DFT-HSE06 gives Zn substituting for Ga in GaAl3BAs5 (R3m) (1 in 4) a calculated maximum bandgap in the neighbourhood of the Fermi energy of 0.578 eV and a calculated E_gap (HOMO-LUMO) of 0.000 eV.